Relaxed structures from a DFT study of the ligand transfer F* + SiF3Cl → Cl* + SiF4, which hands Cl to a top Zn atom (originally bonded to 4 F and 1 O) on fluorinated wurtzite ZnO(10-10), with 11.9 F per nm²

They can include metastable forms and reference structures, such as a clean host or a free molecule. Learned potentials proposed many of the starting structures, and made any amorphous part.

A slab (ClF31O48Zn64), relaxed in r2SCAN+rVV10 with the first 72 atoms held:
144
Lattice="12.232 0 0 -5.4269 10.9622 0 0 0 30" pbc="T T F"
F 7.604 2.604 6
F 3.189 5.344 6
F -1.225 8.085 6
F 6.592 10.825 6
F 5.708 0.108 6.566
F 1.293 2.848 6.566
F 9.11 5.589 6.566
F 4.696 8.329 6.566
Zn 0.763 1.065 7.164
Zn 8.58 3.806 7.164
Zn 4.166 6.546 7.164
Zn -0.249 9.287 7.164
Zn 6.806 1.475 7.353
Zn 2.391 4.216 7.353
Zn -2.023 6.957 7.353
Zn 5.794 9.697 7.353
O 2.419 0.333 7.753
O 10.237 3.073 7.753
O 5.822 5.814 7.753
O 1.407 8.554 7.753
F 8.484 0.379 7.923
F 4.069 3.119 7.923
F -0.345 5.86 7.923
F 7.472 8.6 7.923
O 11.643 0.29 8.563
Zn 10.093 1.431 8.645
O 7.228 3.031 8.563
Zn 5.678 4.171 8.645
O 2.813 5.771 8.563
Zn 1.264 6.912 8.645
O -1.601 8.512 8.563
Zn -3.151 9.652 8.645
Zn 3.641 1.34 8.679
Zn -0.774 4.081 8.679
Zn 7.043 6.822 8.679
Zn 2.629 9.562 8.679
F 5.519 0.695 8.988
F 1.105 3.436 8.988
F 8.922 6.176 8.988
F 4.507 8.917 8.988
Zn 12.2 0.006 10.413
Zn 7.785 2.747 10.413
Zn 3.371 5.487 10.413
Zn -1.044 8.228 10.413
O 9.46 1.704 10.505
O 5.045 4.444 10.505
O 0.63 7.185 10.505
O -3.784 9.925 10.505
O 3.331 1.725 10.573
O -1.083 4.466 10.573
O 6.734 7.206 10.573
O 2.319 9.947 10.573
Zn 6.114 0.017 10.766
Zn 1.699 2.757 10.766
Zn -2.716 5.498 10.766
Zn 5.102 8.238 10.766
Zn 9.171 0.023 11.44
Zn 10.832 2.724 11.447
Zn 4.756 2.763 11.44
Zn 0.342 5.504 11.44
Zn 6.417 5.465 11.447
Zn -4.073 8.244 11.44
Zn 2.002 8.205 11.447
Zn -2.412 10.946 11.447
O 0.27 1.677 11.48
O 6.446 1.766 11.519
O 8.087 4.417 11.48
O 2.031 4.507 11.519
O -2.384 7.247 11.519
O 3.673 7.158 11.48
O -0.742 9.898 11.48
O 5.433 9.988 11.519
O 2.479 0.289 13.344
O 8.665 0.391 13.309
O 10.311 3.037 13.347
O 4.25 3.13 13.31
Zn 8.624 4.064 13.344
O 5.881 5.778 13.339
O -0.158 5.863 13.31
Zn 4.199 6.811 13.345
O 1.469 8.518 13.341
O 7.649 8.606 13.31
Zn -0.216 9.55 13.347
Zn 0.796 1.33 13.352
Zn 6.989 1.412 13.373
Zn 2.574 4.152 13.376
Zn -1.832 6.889 13.372
Zn 5.971 9.628 13.374
Zn 3.909 1.378 14.047
Zn 7.32 6.851 14.045
Zn -0.474 4.105 14.057
Zn 2.897 9.606 14.055
O 5.55 0.345 14.203
O 1.161 3.07 14.229
O 8.96 5.821 14.199
O 4.533 8.563 14.214
O 11.672 0.331 14.326
O 7.261 3.08 14.33
O 2.849 5.818 14.336
O -1.568 8.556 14.335
Zn 9.999 1.369 14.427
Zn 5.584 4.112 14.418
Zn 1.169 6.853 14.423
Zn -3.249 9.585 14.423
F -1.069 4.813 15.823
F 6.709 7.482 15.837
F 2.285 10.271 15.832
F 3.36 2.011 15.853
Zn 1.487 2.687 16.139
Zn 9.281 5.443 16.088
Zn 4.832 8.18 16.104
Zn 0.408 10.951 16.1
Zn 0.065 0.057 16.184
Zn 7.885 2.81 16.187
Zn 3.479 5.549 16.19
Zn -0.925 8.288 16.189
O 9.415 1.649 16.265
O 5.04 4.421 16.269
O 0.62 7.149 16.272
O -3.829 9.856 16.272
F 6.259 1.761 16.895
F 1.861 4.491 16.869
F -2.538 7.217 16.864
F 5.258 9.956 16.875
O 0.179 1.73 17.007
O 8.06 4.466 17.045
O -0.809 9.953 17.046
O 3.633 7.19 17.079
Zn 9.015 0.092 17.471
Zn 4.653 2.914 17.512
Zn 0.192 5.576 17.469
Zn 8.003 8.287 17.453
Zn 6.417 5.222 17.637
Zn 10.774 2.442 17.651
Zn 1.972 7.909 17.669
Zn -2.479 10.594 17.671
F -0.924 4.22 18.254
F 6.888 6.982 18.286
F 2.492 9.693 18.267
Cl 3.2 1.658 18.715
F 9.826 1.221 18.818
F 5.518 4.022 18.845
F 0.998 6.694 18.823
F -3.351 9.311 18.829
